With r2SCAN molecular dynamics, we obtain for the recoil ejection of GaCl from the surface of bare amorphous InGaZnO₄ plus 6.0 HCl/nm² (kick along the outward normal to the group GaCl as a whole with ligands that it shared with its neighbours, which has 4 Ga-O and 1 Cl-Zn bonds to the surface and whose Ga lies 3.52 Å below the highest atom, 1.16 nm² cell at 0 K, one trajectory after a recoil of 14.28 eV, the departing fragment being the kicked atoms with any ligands that hung on them, less any that have broken away) (remark: may be off, as the trajectory didn't conserve energy well; a learned potential made the glass) a kinetic energy of the departing fragment along the normal (at 106.3 fs) of 2.26 eV, a kinetic energy of the departing fragment along the normal (at 133.3 fs) of 1.49 eV, a kinetic energy of the departing fragment along the normal (at 167.8 fs) of 1.19 eV, a kinetic energy of the departing fragment along the normal (at 202.3 fs) of 0.86 eV and a kinetic energy of the departing fragment along the normal (at 248.8 fs) of 0.24 eV.
Calculations on the recoil ejection of HF from the surface of SiO₂ α-cristobalite (101) with 4.9 Q3 silanols per nm², subsequently modified by adding 3.7 HF per nm² (kick along the outward normal to the group HF as a whole, which has no covalent bonds to the surface and whose F lies 0.45 Å below the highest atom, 1.63 nm² cell at 0 K, one trajectory after a recoil of 1.359 eV, the departing fragment being the kicked atoms with any ligands that hung on them, less any that have broken away) with r2SCAN molecular dynamics (remark: may be off, as the trajectory didn't conserve energy well) yield a kinetic energy of the departing fragment along the normal (at 14.8 fs) of 1.28 eV, a kinetic energy of the departing fragment along the normal (at 28.3 fs) of 1.25 eV, a kinetic energy of the departing fragment along the normal (at 43.3 fs) of 1.10 eV, a kinetic energy of the departing fragment along the normal (at 59.8 fs) of 0.86 eV, a kinetic energy of the departing fragment along the normal (at 79.3 fs) of 0.61 eV and a kinetic energy of the departing fragment along the normal (at 101.8 fs) of 0.38 eV.